Calculated properties

Q: What does r2SCAN+rVV10 give for the (210) surface plane of Nb3Ir (#223)?
A: The work function Φ is 4.22 eV.

Q: What does r2SCAN+D4 give for the (0001) surface of AsTe (P-3m1)?
A: The work function Φ is 4.48 eV.

Task: estimate the r2SCAN+rVV10 result for the (10-13) surface of Si2Te3 (P-31m).
Answer: work function Φ 4.52 eV

Q: What does DFT (r2SCAN) give for the (0001) surface plane of D019 Fe3Sn?
A: The work function Φ is 4.53 eV.

Task: estimate the DFT (r2SCAN) result for the (01-15) surface plane of Li2Cu3Zn (#166).
Answer: work function Φ 3.90 eV

Task: estimate the DFT (r2SCAN) result for the (130) surface of Zr3AgN (Cmcm).
Answer: work function Φ 3.69 eV

Q: What does DFT (r2SCAN) give for the (111) surface of Re (Fm-3m)?
A: The work function Φ is 5.17 eV.
As measured, Re (P63/mmc) has a work function of 4.96 eV (polycrystal, not well substantiated, thermionic).

Task: estimate the DFT (r2SCAN) result for the (10-11) surface plane of LaMgNi8B2 (#191) (spin polarisation off).
Answer: work function Φ 4.32 eV

Q: What does DFT (r2SCAN) give for the (110) surface plane of LiMgPdAl (#216)?
A: The work function Φ is 4.07 eV.

Task: estimate the DFT (r2SCAN) result for the (201) surface plane of LaNi4Si (#65) (spin polarisation off).
Answer: work function Φ 3.73 eV

Q: What does DFT-PBEsol give for the (130) surface plane of Ti4N5 (#87)?
A: The work function Φ is 3.91 eV.

Q: What does DFT (r2SCAN) give for the (001) surface plane of LaNiSi2 (#63) (spin polarisation off)?
A: The work function Φ is 3.73 eV.